Calculated properties

Q: What does r2SCAN give for Ga4La5 (space group #12)?
A: The energy of formation is -0.6 eV/atom.

Q: What does r²SCAN+rVV10 give for C12H16N2NiO8 (space group #2)?
A: The field gradient Vzz (N) is -7.10 ×10²¹ V/m², the field gradient's asymmetry (N) is 0.24, the quadrupole coupling size (N) is 3.51 MHz, the highest NQR line (N) is 2.85 MHz, the field gradient Vzz (Ni) is -4.80 ×10²¹ V/m² and the field gradient's asymmetry (Ni) is 0.32.

Task: estimate the r2SCAN result for Ge4La2Pt3Sc (space group #115).
Answer: permittivity at 633 nm (ε1) 0.28 and permittivity at 633 nm (ε2) 16

Task: estimate the r2SCAN result for InGaSn3 (space group P21/m).
Answer: reflectance (450 nm) 79 %, reflectance (550 nm) 80 %, reflectance (633 nm) 80 % and reflectance (650 nm) 80 %

Task: estimate the r²SCAN+rVV10 result for K2PaPbS4 (space group #10).
Answer: electron density of states mass 5.9 m_e, effective density of conduction states at 300 K 3.6e+20 per cm³, distance to the next conduction band of its spin 0.10 eV, hole density of states mass 18 m_e, effective density of valence states at 300 K 2e+21 per cm³ and distance to the next valence band of its spin 0.07 eV

Q: What does r2SCAN give for AuMgSc2 (space group #123)?
A: The shear modulus is 52.7 GPa, the Young's modulus is 130 GPa, the Poisson ratio is 0.23, the density is 6.35 g/cm³, the hydrostatic bulk modulus is 81.6 GPa and the universal anisotropy index is 0.74.

Q: What does r²SCAN+rVV10 give for Ba4Br2Si3 (space group #14)?
A: The shear modulus is 17.6 GPa, the Young's modulus is 45.1 GPa, the Poisson ratio is 0.28, the density is 4.60 g/cm³, the hydrostatic bulk modulus is 34.2 GPa and the universal anisotropy index is 0.28.

Q: What does r2SCAN give for ordered Sr0.5Ca1.5Sn (space group #26)?
A: The nearest neighbours (Ca–Sn) is 3.14 Å and the nearest neighbours (Sr–Sn) is 3.43 Å.